First-principles data

Pd6ZnSb (space group P4/mmm) | r²SCAN | D(EF) with spin-orbit interaction: 0.65 per eV per atom